Simulation summary

Calculations on TbFe₄Si₂ (Pnnm, orthorhombic) with r2SCAN+DMFT at 600 K with a fixed double counting, paramagnetic, from the conductivity under 0.5 eV yield a plasma energy of the conductivity under 0.5 eV by DMFT of 3.62 eV.